BaAs2InS4 (No. 23) by PET-OMat-S (machine-learned potential) -> E_form -0.60 eV atom⁻¹
NaH3N3C3O3Cl (No. 160), -1.5% (0001) biaxial strain by G0W0+BSE -> electron–hole binding energy of the lowest direct excitonic state 3.642 eV, lowest optically allowed excitonic transition energy 7.431 eV, refractive index at 589 nm including excitonic effects 1.558
Pt2CuAl2 (P3m1), on the lattice of Ni2CuAl2 by PBEsol -> computed bandgap energy 0.00 eV
RePbF6 (No. 148) by MACE-MPA-0 (machine-learned potential) -> Hill shear modulus 9.17 GPa, E_Hill 23.64 GPa, elastic constant C11 31.75 GPa, elastic constant C12 8.04 GPa, elastic constant C13 15.36 GPa, elastic constant C33 26.94 GPa
ZnCdMg2O4 (No. 115) by MACE-MPA-0 (machine-learned potential) -> Hill shear modulus 35.42 GPa, E_Hill 95.49 GPa, elastic constant C11 169.8 GPa, elastic constant C12 52.33 GPa, elastic constant C13 92.34 GPa, elastic constant C33 128.2 GPa
AgSrBaGe (No. 160) by PBEsol -> E_form -0.39 eV atom⁻¹
Al3Pt (No. 164), cell parameters taken from CuAl3 by vdW-DF-cx -> computed bandgap energy 0.00 eV
IrCsRb2O6 (No. 225) by SevenNet-0 (machine-learned potential) (remark: doubtful: the cell is unstable against strain in DFT) -> elastic constant C11 57.21 GPa, elastic constant C12 9.74 GPa, elastic constant C44 -22.47 GPa
ZnAgAu2 (No. 123), P = 12 GPa by PBEsol -> lowest q = 0 optical phonon frequency ν_opt (minus sign if imaginary) 76.70 cm⁻¹
Cu4AuHf (No. 216), +1% (001) biaxial strain by r2SCAN+SOC -> electronic DOS in a window of about ±0.2 eV centered on the Fermi energy 0.500 states/eV per atom, total energy per atom referenced to zero strain 2.330 meV atom⁻¹, average in-plane normal stress (+ tensile, − compressive) 2.688 GPa
CS2 (No. 205) by rev-vdW-DF2 -> volume 26.2 Å³/atom
Mo2CaO4 (No. 141) by r²SCAN -> conduction-band effective mass 0.69 m_e
ZnO, uniaxially strained by -0.5% along [1-100] by HSE06 -> computed minimum direct band gap 2.351 eV; vs experiment: unstrained ZnO (P63mc): band gap = 3.4 eV (298 K)
TlK2PO4 (No. 121) by SevenNet-l3i5+D3(BJ) (machine-learned potential) -> lowest q = 0 optical phonon frequency ν_opt (minus sign if imaginary) -67.87 cm⁻¹
AlCuNiTi (No. 216), -1% (001) biaxial strain by r²SCAN -> electronic DOS in a window of about ±0.2 eV centered on the Fermi energy 0.479 states/eV per atom, mean Fermi velocity ⟨vF⟩ 3.263 10⁵ m/s, total energy per atom referenced to zero strain 1.380 meV atom⁻¹, average in-plane normal stress (+ tensile, − compressive) -1.671 GPa
CsMgSbCl6 (P312) by PBEsol -> E_form -1.54 eV atom⁻¹
Ca2Br7Cl (P1) by PBEsol -> volume 30.1 Å³/atom
ZnNiRuY2 (No. 44), +1% (001) biaxial strain by r²SCAN -> lattice parameter a 4.155 Å, cell parameter along the b axis 8.344 Å, c 5.559 Å, density 6.944 g/cc, mean distance to the closest neighbouring atom 2.631 Å, shortest Zn–X distance (X in the first shell) 2.546 Å
Nb2Pb3O8 (No. 166), cell parameters taken from Ba3Nb2O8 by PBEsol -> lowest q = 0 optical phonon frequency ν_opt (minus sign if imaginary) -57.99 cm⁻¹
HgCd4SSe4 (No. 160), +1.6% (0001) biaxial strain by Stillinger-Weber (force field) -> volume 27.8 Å³/atom
Sr5Se4Te (I4/m) by r2SCAN+rVV10 -> mh* (harmonic average over directions) 0.446 m_e
ZrHfB4 (No. 47), 1:1 superlattice by PBEsol -> e-ph coupling constant 0.118, electronic mean free path ℓ at 300 K 49.02 nm
CaAg3Si2 (P6/mmm) by HSE06 -> electronic DOS in a window of about ±0.2 eV centered on the Fermi energy 0.369 states/eV per atom
GaKBr3 (No. 12) by vdW-DF3-opt1 -> computed minimum direct band gap 2.929 eV
Mo2TiWS8 (No. 187) by HSE06+D3(BJ) -> lowest q = 0 optical phonon frequency ν_opt (minus sign if imaginary) 26.42 cm⁻¹
Al4NP2Sb (No. 115), -0.8% (110) biaxial strain by r2SCAN+SOC -> volume 18.9 Å³/atom
Bi4Pd4Zr3 (No. 121) by PBEsol -> mh* (harmonic average over directions) 0.556 m_e, Hill shear modulus 39.12 GPa, E_Hill 104.2 GPa, elastic constant C11 146.6 GPa, elastic constant C12 83.12 GPa, elastic constant C13 80.52 GPa
Ir7Fe (No. 225) by SevenNet-0 (machine-learned potential) (remark: not the ground state; without LO-TO splitting) -> top zone-centre optical mode 141 cm⁻¹
SnPtIrSc (No. 119) by PBEsol -> product of resistivity and electron mean free path, averaged over directions 54.37 10⁻¹⁶ Ω m², in-plane ρλ product 77.50 10⁻¹⁶ Ω m², out-of-plane (c-axis) ρλ product 34.05 10⁻¹⁶ Ω m², Poisson's ratio (Voigt–Reuss–Hill average) 0.326, vL (polycrystal) 4.536 km s⁻¹, transverse acoustic velocity vT in polycrystalline form 2.304 km s⁻¹
PbSi4C4Sn (No. 156) by r2SCAN-L -> E_form 0.19 eV atom⁻¹
SbInO3 (Pnma) by LDA -> E_form -1.51 eV atom⁻¹
GaIrZrMg (No. 216) by LDA -> K0 161 GPa